ordered Sn<sub>0.4</sub>Ge<sub>0.3</sub>Si<sub>0.3</sub> in No. 160 was studied in PET-OMAD-S (machine-learned potential), where its elastic tensor component C<sub>44</sub> equals 18.99 GPa, its ν (Hill average) equals 0.319, its Vickers hardness predicted by an empirical model equals 3.482 GPa, its polycrystalline P-wave velocity equals 4.201 km/s, its aggregate shear-wave velocity V<sub>S</sub> equals 2.167 km/s and its Debye temperature from elastic constants equals 243.0 K.
MgGa4 in I4/m was studied in MACE-MPA-0 (machine-learned potential), where its elastic tensor component C<sub>44</sub> equals 12.82 GPa, its ν (Hill average) equals 0.414, its polycrystalline P-wave velocity equals 3.238 km/s, its aggregate shear-wave velocity V<sub>S</sub> equals 1.237 km/s and its Debye temperature from elastic constants equals 157.1 K.
Au1 In3 Sb2 Te2 in No. 115 was studied in DFT (PBEsol), where its elastic tensor component C<sub>44</sub> equals 23.11 GPa, its ν (Hill average) equals 0.333, its polycrystalline P-wave velocity equals 3.278 km/s, its aggregate shear-wave velocity V<sub>S</sub> equals 1.639 km/s and its Debye temperature from elastic constants equals 169.4 K.
HgZnSi2Bi4 in I-4 was studied in SevenNet-l3i5 (machine-learned potential), where its elastic tensor component C<sub>44</sub> equals 10.38 GPa, its ν (Hill average) equals 0.390, its polycrystalline P-wave velocity equals 2.626 km/s, its aggregate shear-wave velocity V<sub>S</sub> equals 1.116 km/s and its Debye temperature from elastic constants equals 115.9 K.
Within DFT (PBEsol), ScMnNi<sub>4</sub> intermetallic in No. 216 is found to have an elastic tensor component C<sub>44</sub> of 94.26 GPa, a largest on-site spin moment of 3.797 μB, a ν (Hill average) of 0.293, a polycrystalline P-wave velocity of 6.126 km/s, an aggregate shear-wave velocity V<sub>S</sub> of 3.312 km/s and a Debye temperature from elastic constants of 475.6 K.
Within PET-MAD-S 1.6+D3(BJ) (machine-learned potential), Rb<sub>2</sub>AgAuSe<sub>2</sub> (rubidium silver gold selenide) in No. 187 is found to have an elastic tensor component C<sub>44</sub> of 16.26 GPa, a ν (Hill average) of 0.269, a polycrystalline P-wave velocity of 3.181 km/s, an aggregate shear-wave velocity V<sub>S</sub> of 1.789 km/s and a Debye temperature from elastic constants of 193.6 K.
CoPt<sub>2</sub>NiSi<sub>2</sub> (cobalt platinum nickel silicide) in No. 160 was studied in SevenNet-0 (machine-learned potential) (remark: doubtful: it relaxed to a cell whose proportions differ from the given one's by over 8%), where its elastic tensor component C<sub>44</sub> equals 9.27 GPa, its ν (Hill average) equals 0.439, its polycrystalline P-wave velocity equals 4.209 km/s, its aggregate shear-wave velocity V<sub>S</sub> equals 1.383 km/s and its Debye temperature from elastic constants equals 194.9 K.
barium metatantalate in No. 162 was studied in PET-OMAD-S (machine-learned potential), where its elastic tensor component C<sub>44</sub> equals 37.08 GPa, its ν (Hill average) equals 0.306, its polycrystalline P-wave velocity equals 4.640 km/s, its aggregate shear-wave velocity V<sub>S</sub> equals 2.455 km/s and its Debye temperature from elastic constants equals 327.9 K.
Hf<sub>2</sub>SnN (hafnium tin nitride) in No. 160 was studied in PET-OMat-S (machine-learned potential), where its elastic tensor component C<sub>44</sub> equals 87.21 GPa, its ν (Hill average) equals 0.282, its polycrystalline P-wave velocity equals 4.586 km/s, its aggregate shear-wave velocity V<sub>S</sub> equals 2.526 km/s and its Debye temperature from elastic constants equals 327.3 K.
ordered YP<sub>0.5</sub>Sb<sub>0.5</sub> in No. 123 was studied in MACE-MPA-0 (machine-learned potential), where its elastic tensor component C<sub>44</sub> equals 35.22 GPa, its ν (Hill average) equals 0.220, its polycrystalline P-wave velocity equals 5.079 km/s, its aggregate shear-wave velocity V<sub>S</sub> equals 3.041 km/s and its Debye temperature from elastic constants equals 335.8 K.
Within MACE-MPA-0 (machine-learned potential), MnCu<sub>8</sub> intermetallic in No. 139 (remark: not the ground state) is found to have an elastic tensor component C<sub>44</sub> of 79.80 GPa, a ν (Hill average) of 0.336, a polycrystalline P-wave velocity of 4.767 km/s, an aggregate shear-wave velocity V<sub>S</sub> of 2.369 km/s and a Debye temperature from elastic constants of 342.6 K.
Within PET-OMat-S (machine-learned potential), BaNiZnAl2 in I4mm is found to have an elastic tensor component C<sub>44</sub> of 33.60 GPa, a ν (Hill average) of 0.314, a polycrystalline P-wave velocity of 3.830 km/s, an aggregate shear-wave velocity V<sub>S</sub> of 1.996 km/s and a Debye temperature from elastic constants of 240.3 K.